Crystal & Symmetry & Case & Functional & Remark & Result \\
\hline
LuBeGe & #187 & - & r2SCAN+rVV10 & - & energy of formation -0.71 eV per atom \\
delafossite AgScO2 & - & neutral V_Ag, Ag-rich & r²SCAN & - & defect formation energy 1.77 eV \\
Ca5Bi3O & #69 & - & HSE06 & - & energy of formation -1.44 eV per atom \\
Zn3Al2Te6 & R3 & - & first-order quasi-harmonic phonons in HSE06 (with r2SCAN's k-mesh correction) & - & share of the positive part of the expansion at 300 K that modes with a negative Grüneisen parameter cancel, by HSE06 1 % \\
Tb2SnS5 & #55 & - & HSE06 with spin-orbit coupling where it matters, over all directions & without spin-orbit coupling & mean electron mass 0.26 electron masses \\
Ba2Ca(BO3)2 & #166 & - & r²SCAN & - & density 4.72 g/cm³; cohesive energy 6.33 eV/atom \\
(010)-oriented Ba4P2O surface & #61 & - & r2SCAN+rVV10 & - & surface energy 0.56 J/m² \\
(001)-oriented La2HfO5 surface & #62 & - & r²SCAN & - & surface energy 1.00 J/m² \\
ZnSc2O4 & Fd-3m & - & r2SCANh & - & electronic permittivity 3.92; lowest optical vibration at Γ 121 cm⁻¹; highest vibration at Γ, with the longitudinal shift 687 cm⁻¹ \\
GaOsO4 & #14 & - & r²SCAN & - & density 8.55 g/cm³; energy above competing phases 4 meV/atom; cohesive energy 5.18 eV/atom \\
SiTeS & C2/m & - & r2SCAN+rVV10 & - & energy of formation -0.38 eV per atom \\
MnSnF6 & #148 & - & r²SCAN & - & highest vibration at Γ, without the longitudinal shift 585 cm⁻¹; share of the strongest infrared line in the strength of all 38 %; strength of the strongest infrared line 717 km/mol per formula unit; strength per volume of all the infrared lines 16.48 km/mol per Å³; frequency of the strongest infrared line 547 cm⁻¹ \\
(31-3)-oriented ordered In0.75Al0.25N surface & #8 & - & r²SCAN & - & surface energy 1.57 J/m² \\
LiRu2Si & #225 & - & anisotropic Eliashberg theory in PBEsol & - & superconducting temperature by anisotropic Eliashberg theory 4.9 K \\
Sc3Cu4Si4 & #71 & - & GGA-PBEsol & - & bulk modulus 132 GPa \\
V3Zn & Pm-3n & (110) surface & r²SCAN & - & surface energy 2.35 J/m² \\
(103)-oriented BeCdSn2As4 surface & #121 & - & r2SCAN+rVV10 & - & surface energy 0.90 J/m² \\
Ba2Mg3H10 & #12 & - & DD-r2SCANH with spin-orbit coupling & - & theoretical band gap 5.08 eV \\
ScTaOs2 & Fm-3m & (331) surface & r²SCAN & - & surface energy 3.06 J/m² \\
cadmium cyanamide & #166 & - & r2SCAN+rVV10 & - & energy of formation -0.05 eV per atom \\
(110)-oriented BiGa2Se4 surface & #126 & - & r2SCAN+rVV10 & - & surface energy 0.41 J/m² \\
PbLa2Te4 & I-42d & (112) surface & r²SCAN & - & surface energy 0.37 J/m² \\
(001)-oriented CuSn2As3 surface & #9 & - & r2SCAN+rVV10 & - & surface energy 0.79 J/m² \\
Sc5Ir2Ga5 & #71 & - & r²SCAN & - & shear modulus 67 GPa; Young's modulus 167 GPa \\